First-principles data

[PBE+D3(BJ)] 15R-zinc sulfide: calculated minimum direct energy gap = 2.235 eV; vs experiment: ZnS (β, F-43m): band gap = 3.6 eV (0 K)